DFT results

amorphous InGaZnO<sub>4</sub>, O atom (bonded to 2 In and 1 Ga; 3.58 Å from the defect) at an O vacancy (charge +2; the missing O was bonded to 2 In and 1 Zn; nearest metals In at 1.9 Å, In at 2.3 Å, Zn at 2.4 Å, Ga at 3.4 Å and Ga at 3.5 Å) | LAK on r2SCAN geometries (remark: such values missed their lab check; a learned potential made the glass; includes a lasting rearrangement of the glass) | C_Q (e²qQ/h) of ¹⁷O: 4.68 MHz